First-principles data

HSE06 on r2SCAN geometries gives a Ga atom (bonded to 4 O; 3.74 Å from the defect) at interstitial H (charge +1; as a hydroxyl; nearest metals In at 2.5 Å, In at 2.7 Å, Ga at 3.0 Å, In at 3.2 Å and In at 3.3 Å) in amorphous InGaZnO_x (In/Ga/Zn molar ratio 1/4/1) (remark: such values missed their lab check; a learned potential made the glass) a C_Q(⁷¹Ga) of 25.3 MHz.
HSE06 on r2SCAN geometries predicts that a Ga atom (bonded to 4 O; 2.32 Å from the defect) at interstitial H (charge +1; as a hydroxyl; nearest metals Ga at 2.3 Å, Zn at 2.4 Å, Zn at 2.5 Å, Ga at 2.6 Å and Zn at 3.2 Å) in amorphous InGaZnO₄ generated with a cooling rate of 3 K/ps (remark: such values missed their lab check; a learned potential made the glass) has a C_Q(⁷¹Ga) of 11.6 MHz.
r²SCAN gives a Ga atom (bonded to 5 O; 3.82 Å from the defect) at interstitial H (charge -1; as H on metal; nearest metals Zn at 1.6 Å, In at 1.9 Å, In at 3.0 Å, Zn at 3.3 Å and Zn at 3.3 Å) in amorphous InGaZnO_x (In/Ga/Zn molar ratio 2/2/1) (remark: such values missed their lab check; a learned potential made the glass; usually not the lowest form at this charge; includes a lasting rearrangement of the glass) a C_Q(⁷¹Ga) of -9.8 MHz and a η (EFG) of 0.67.
r²SCAN predicts that a Ga atom (bonded to 4 O; 3.99 Å from the defect) at interstitial H (charge +1; as a hydroxyl; nearest metals Ga at 2.3 Å, Ga at 2.4 Å, Ga at 2.4 Å, Ga at 2.8 Å and Ga at 3.0 Å) in amorphous Ga2O3 (remark: such values missed their lab check; a learned potential made the glass) has a C_Q(⁷¹Ga) of -17.0 MHz and a η (EFG) of 0.62.
r²SCAN gives a Ga atom (neighbours O at 1.81, 1.82 and 1.86 Å; H at 1.58 Å; nearest metal Ga at 2.88 Å; 1.58 Å from the defect) at an O vacancy holding one H (charge -1; as H on metal; the missing O was bonded to 3 In and 1 Ga; nearest metals In at 2.0 Å, Ga at 2.1 Å, In at 2.2 Å, In at 2.4 Å and Ga at 3.2 Å) in a-InGaO (In:Ga = 1:1) (remark: such values missed their lab check; a learned potential made the glass; it may ionize in a larger cell; metals trap two of the electrons, and in HSE06 such forms are almost never as stable as charge +1) a C_Q(⁷¹Ga) of -8.5 MHz and a η (EFG) of 0.42.
LAK on r2SCAN geometries gives a Ga atom (bonded to 4 O; 2.87 Å from the defect) at an O vacancy (charge 0; the missing O was bonded to 1 In and 2 Ga; nearest metals Ga at 1.5 Å, In at 1.7 Å, Ga at 2.9 Å, In at 3.0 Å and Zn at 3.2 Å) in amorphous InGaZnO_x (In/Ga/Zn molar ratio 4/2/3) (remark: such values missed their lab check; a learned potential made the glass) a C_Q(⁷¹Ga) of 35.2 MHz.
LAK on r2SCAN geometries predicts that a Ga atom (bonded to 4 O; 3.73 Å from the defect) at interstitial H (charge +1; as a hydroxyl; nearest metals Zn at 2.4 Å, In at 2.4 Å, Zn at 2.5 Å, Zn at 2.7 Å and Zn at 2.7 Å) in amorphous InGaZnO_x (In/Ga/Zn molar ratio 1/3/2) (remark: such values missed their lab check; a learned potential made the glass) has a C_Q(⁷¹Ga) of 12.7 MHz.
r²SCAN predicts that a Ga atom (bonded to 5 O; 2.77 Å from the defect) at interstitial H (charge -1; as H on metal; nearest metals Ga at 1.6 Å, Ga at 2.5 Å, Ga at 2.8 Å, Ga at 3.0 Å and Ga at 3.3 Å) in amorphous Ga-Zn oxide (Ga:Zn = 5:1) (remark: such values missed their lab check; a learned potential made the glass; usually not the lowest form at this charge; the sign means little, as η is near 1) has a C_Q(⁷¹Ga) of -13.8 MHz and a η (EFG) of 0.91.
r²SCAN predicts that a Ga atom (bonded to 5 O at 1.90 to 2.02 Å) in amorphous In-Ga-Zn oxide (In:Ga:Zn = 2:3:1) (defect-free, quenched sample 2) (remark: such values missed their lab check; a learned potential made the glass) has a C_Q(⁷¹Ga) of 16.0 MHz and a η (EFG) of 0.41.
LAK on r2SCAN geometries gives a Ga atom (bonded to 5 O; 4.00 Å from the defect) at interstitial H (charge +1; as a hydroxyl; nearest metals Ga at 2.3 Å, Zn at 2.4 Å, Ga at 2.5 Å, Zn at 2.7 Å and Ga at 2.9 Å) in amorphous InGaZnO_x (In/Ga/Zn molar ratio 1/2/1) (remark: such values missed their lab check; a learned potential made the glass) a C_Q(⁷¹Ga) of 12.7 MHz.
r2SCAN with semicore states gives a Ga atom (bonded to 5 O at 1.90 to 2.02 Å) in amorphous InGaZnO_x (In/Ga/Zn molar ratio 3/1/2) (defect-free, quenched sample 2) (remark: such values missed their lab check; a learned potential made the glass) a C_Q(⁷¹Ga) of 13.9 MHz.
r2SCAN with semicore states predicts that a Ga atom (bonded to 4 O at 1.81 to 1.88 Å) in amorphous InGaZnO_x (In/Ga/Zn molar ratio 2/1/1) (defect-free, quenched sample 6) (remark: such values missed their lab check; a learned potential made the glass) has a C_Q(⁷¹Ga) of 13.0 MHz.
LAK on r2SCAN geometries gives a Ga atom (bonded to 5 O at 1.88 to 2.11 Å) in amorphous In-Ga oxide (In:Ga = 1:2) (defect-free, quenched sample 2) (remark: such values missed their lab check; a learned potential made the glass) a C_Q(⁷¹Ga) of 20.7 MHz.